First-principles data

crystal & space group & case & theory & remark & result \\
\hline
Cs2Li2Cd2Te3Se & C2 & - & PBEsol & - & formation energy -0.9 eV atom⁻¹ \\
GaPbS & No. 166 & - & SevenNet-l3i5 (machine-learned potential) & doubtful: it includes the strain energy of another functional's geometry & formation energy -0.3 eV atom⁻¹ \\
PF$_{3}$ & No. 40 & at 2 gigapascals & LDA & - & cell volume per atom 13 Å³/atom \\
Ba2Ag3Ga & Pmm2 & - & AM05 & - & density of states N(E) averaged over approximately E$_{F}$ ± 0.2 eV 0.591 states/eV per atom \\